A surface Ru atom (bonded to 9 Ru, and to C and Co of the adsorbate; level with the adsorbate-free surface's top heavy atom; one of 2 alike) beside reacted CoCp(CO)2 (split into C6H5CoO (on Ru) and CO (on Ru)) on clean Ru(0001) (adsorbed at an areal density of 0.99/nm²) was studied in r2SCAN on r2SCAN+rVV10 geometries (remark: other products may be lower), where its Ru Bader charge (ground state) equals 0.07 e and its Bader atomic charge q(Ru) in the core-hole final state, hole charge counted equals -0.23 e.

An In atom (bonded to 5 O and 1 H; to 5 O without the defect; 1.92 Å from the defect) at interstitial H (charge -1; as H on metal; nearest metals In at 1.9 Å, In at 1.9 Å, Ga at 3.2 Å, Ga at 3.2 Å and Zn at 3.3 Å) in InGaZnO₄ (amorphous, low density, 4.75 g/cm³) was studied in HSE06 on r2SCAN geometries (remark: such values missed their lab check, which had only other elements; a learned potential made the glass; usually not the lowest form at this charge; includes a lasting rearrangement of the glass), where its ¹¹⁵In nuclear quadrupole coupling constant (C_Q) equals -162 MHz.

Within PBEsol on r2SCAN+rVV10 geometries, a free-standing (101)-oriented anatase TiO₂ film (I41/amd, 4 cation layers thick) (before adsorption) (remark: not checked against measurements) is found to have a γ_surf (mean of both faces) of 0.58 J/m2 and a size of the vacuum-level shift from one face to the other of 0.00 eV.

An O atom (bonded to 1 Ga and 2 Zn; 2.70 Å from the defect) at interstitial H (charge -1; as H on metal; nearest metals Zn at 1.6 Å, Zn at 1.7 Å, Zn at 2.4 Å, Zn at 2.8 Å and Ga at 3.5 Å) in amorphous ternary oxide containing gallium and zinc in a mole ratio of 2 to 1 was studied in DFT (r2SCAN) (remark: not checked against measurements; a learned potential made the glass; usually not the lowest form at this charge; includes a lasting rearrangement of the glass; without the cell's charged background, about 0.2 eV higher per unit of positive charge; with the core hole its sign may differ), where its initial-state O 1s core-level binding energy shift relative to the O average in the defect-free film equals -0.44 eV and its initial-state chemical shift of the O 1s XPS binding energy from the same atom's defect-free value equals -0.01 eV.

Within DFT (r2SCAN), L12 TaIr₃ (r2SCAN-relaxed structure) is found to have a mean Fermi velocity vF of 8.10 ×10⁵ m/s.

Within DFT (PBEsol), wurtzite AlN alloyed with Zn and Mo at 6.25% and 2.08% of the cation sites, respectively (cell and ions relaxed to zero stress, single Al₄₄Zn₃MoN₄₈ SQS cell) (remark: not checked against measurements) is found to have an a-axis lattice constant of 3.130 Å and a lattice parameter c of 5.000 Å.

Within DD-RSH-CAM, Se_O in disilicon dinitride oxide (Cmc2₁, orthorhombic) (remark: this charge state isn't settled) is found to have a nearest-neighbor Se-N distance (charge state +2) of 2.30 Å, a distance of the Se atom from the lattice site, charge +2 of 1.28 Å, a nearest-neighbor Se-Si distance (charge state +1) of 2.28 Å, a distance of the Se atom from the lattice site, charge +1 of 0.95 Å, a nearest-neighbor Se-Si distance (charge state 0) of 2.19 Å and a distance of the Se atom from the lattice site, charge 0 of 0.90 Å.

Within optB88-vdW//rev-vdW-DF2, the (111) face of trimolybdenum silicide (Pm-3n, cubic) (outer planes as cut: Si/Mo3/Si/Mo3 at depths of 0.0/0.7/1.4/2.1 Å) (remark: not checked against measurements) is found to have a γ_surf (at mid-range chemical potentials) of 2.77 J/m2.

Within RPBE ΔSCF on r2SCAN+rVV10 geometries, a C atom (in C4H9S; bonded to 2 H and 2 C; the higher in binding energy of 2 such) of reacted BuSH (split into C4H9S (on Mo) and H (on Mo)) on bare Mo(110) (coverage 0.89 per nm²) (remark: not checked against measurements; other products may be lower) is found to have a core-level C 1s binding-energy shift (relative to C bonded to 2 H and 2 C in gaseous BuSH, 1.52 and 1.53 Å from its heavy neighbours, after adding the adsorbate-free surface's work function) of -1.09 eV.

Within hybrid DFT (HSE06), the Fᵢ-Fᵢ associate in bixbyite indium oxide (Ia-3, cubic) (charge -1, spin 1/2, about C1 symmetry, nucleus: In with 6 O at 2.12 to 2.26 Å, 2.26 Å from the atom with the most spin) (remark: the isotropic part lacks core polarization) is found to have an isotropic hyperfine coupling constant a_iso for ¹¹⁵In of -60.7 MHz and an axial component of the ¹¹⁵In hyperfine tensor, (A∥ − a_iso)/2 of -2.01 MHz.

Cl substituting for Ni at the Σ3 (111)[1-10] symmetric tilt grain boundary in CsCl-type NiAl (one solute atom per 0.57 nm²) was studied in DFT (PBEsol) (remark: not checked against measurements), where its minimum segregation energy over all sites, relative to a substitutional site in bulk NiAl (negative if bound) equals -1.38 eV.

Within LAK, NiAs-type palladium monotelluride (r2SCAN-relaxed structure) is found to have a ballistic conductance per unit area across the (0001) plane of 0.887 ×10¹⁵ S/m², a ballistic conductance per unit area across the (10-10) plane of 0.581 ×10¹⁵ S/m², a ballistic conductance per unit area across the (11-20) plane of 0.606 ×10¹⁵ S/m² and a ballistic conductance per unit area across the (10-11) plane of 0.658 ×10¹⁵ S/m².

Within hybrid DFT (HSE06), N on O's site in tetragonal BaTiO3 (P4mm) (on the 2c site with 2 Ti neighbours at a mean 1.99 Å, with the pure elements as reservoirs) (remark: the perfect host is probably unstable at 0 K; not checked against measurements) is found to have a midgap formation energy of 4.91 eV, an energetically most favorable charge state, Fermi level halfway between VBM and CBM of -1 e, a defect formation energy of the +4 charge state for EF at the valence band edge of -0.61 eV, a defect formation energy of the +3 charge state for EF at the valence band edge of 0.54 eV, a defect formation energy of the +2 charge state for EF at the valence band edge of 1.91 eV and a defect formation energy of the -1 charge state for EF at the valence band edge of 6.59 eV.

the gas-phase ion-pair formation e⁻ + NbO(OMe) → Nb(OMe)⁺ + O⁻ + e⁻ was studied in ωB97M-V//ωB97X-D3(BJ) (remark: not checked against measurements), where its thermochemical threshold Eth(0 K) equals 12.01 eV.

an unsupported (001) nanosheet comprising 6 cationic layers of orthorhombic Pca21-ZrO₂ (polar c axis, 2 HF adsorbed on each surface per 27 Å² cell, surfaces labeled by the as-cut polarization) was studied in r2SCAN+rVV10 (remark: not checked against measurements; the film left that phase as it relaxed, and what it became depends on the search), where its effective co-ordination number of cation layer 1, counting inwards from the face with positive bound polarisation charge equals 6.8, its effective co-ordination number of cation layer 2, counting inwards from the face with positive bound polarisation charge equals 6.7, its effective co-ordination number of cation layer 3, counting inwards from the face with positive bound polarisation charge equals 6.7, its effective co-ordination number of cation layer 4, counting inwards from the face with positive bound polarisation charge equals 6.7, its effective co-ordination number of cation layer 5, counting inwards from the face with positive bound polarisation charge equals 6.7 and its effective co-ordination number of cation layer 6, counting inwards from the face with positive bound polarisation charge equals 6.8.

the reaction CH3C(O)CHC(O)CHO* + O* → CH3C(O)CHC(O)CO* + OH* on Cu(111) was studied in rev-vdW-DF2 (remark: not checked against measurements), where its reaction energy with each species adsorbed separately equals -0.10 eV.

gaseous NiClBr (name: bromochloronickel) was studied in B2GP-PLYP-D3(BJ)//ωB97X-D3(BJ) (remark: not checked against measurements; a ground state's spin is unsure), where its ionization energy (adiabatic) equals 10.82 eV.

Ta(NtBu)(NEt2)3 adsorbed on bare Si(100), with buckled dimers (p(2×2)) (coverage 0.42 per nm², reacted: split into TaC12H29N3 (on Si) and C4H10N (on Si), 1 Ta-N bond opened) was studied in rev-vdW-DF2//r2SCAN+rVV10 (remark: the same calculation in r2SCAN+rVV10 missed its lab check; other products may be lower), where its reactive adsorption energy relative to the gas-phase molecule (negative = exothermic) equals -3.47 eV.

Within DFT (r2SCAN), Y on Ca's site in CaF2 (Fm-3m) (charge +1) is found to have an average Bader charge of 8 F atoms 2.3 Å from the defect center of -0.84 e and an average Bader charge of 8 Ca atoms 3.9 Å from the defect center of 1.69 e.

the electron-attachment-induced fragmentation of vapor-phase HfCl(NH₂)₂ into Hf(NH₂)₂⁻ and neutral Cl was studied in CCSD(T)//ωB97X-D3(BJ) (remark: not checked against measurements), where its thermochemical threshold Eth(0 K) equals 4.95 eV.

Within r2SCAN+rVV10, the etch step (*O)Si(CH3)3 + HF(g) → (*O)SiF(CH3)2 + CH4(g) (HF replacing CH3) on tetragonal α-cristobalite SiO₂(101) slab covered by 2.4 OSi(CH3)3 and 2.4 OH per nm² (in-plane supercell area: 1.63 nm2) (remark: not checked against measurements; a better way to the gas may need less) is found to have a product desorption energy of 0.17 eV.

Within PBE0-D3(BJ)//ωB97X-D3(BJ), the gas-phase dissociation Si(CH2SiMe3)(OMe)3 → Si(CH2SiMe3)(OMe)2 + OCH3 (remark: not checked against measurements) is found to have a bond dissociation energy (BDE) at 0 K of 4.92 eV.

Within HSE06 on r2SCAN geometries, Al-doped 4H-SiC (P6₃mc, 1.3×10²¹ cm⁻³, 2.78% of C sites substituted) (ordered array of neutral impurities on quasi-cubic (k) sites, 4 nearest-neighbor Si, pure host's r2SCAN lattice, local symmetry 3m, spin-orbit coupling neglected) (remark: not checked against measurements; another form is close in energy, and other methods may prefer it) is found to have a percentage contribution of aluminum to the conduction band minimum (CBM) of 1.7 % and an Ec(minority spin) − Ec(majority spin) of 0.024 eV.

platinum cluster containing 5 atoms, supported on iridium(111) (no chemical reaction with the support) was studied in r2SCAN+rVV10 (remark: this method missed its lab check; a larger cell may hold a lower, longer shape), where its energy of the heaped or upright form less the flat-lying form equals 0.89 eV.